Formula, System, Functional, Remark, Energy required to desorb the volatile reaction product [eV]
dehydroxylated α-quartz SiO2(0001) with siloxane bridges, "etch step (*O)2SiF2 + HF(g) + NH3(g) → (*O)SiF3 + *OH + NH3(g) (HF breaking the Si-O back bond, with NH3 as the proton's relay; once the site has reacted with 2 HF), cell area 1.44 nm²", HSE06-D3(BJ)//r2SCAN+rVV10, not checked against measurements; a better way to the gas may need less, 0.80